We ran r2SCAN+rVV10 on oxygen-modified NiSi(010) (initially bare, 28.3 adsorbed O/nm², Pnma indexing with b as the smallest lattice constant) (1.13 nm² surface cell) (remark: a rebuilt layer, which a real surface needn't reach; from a provisional projection; r2SCAN+rVV10's magnetism here may be an artefact; the starting surface has a lower form) and found that its average ICOHP of the O-Si bonds for added O coordinated to 2 Si is -8.91 eV and its ICOBI_avg (O–Si) for added O with 2 O–Si bonds is 0.76.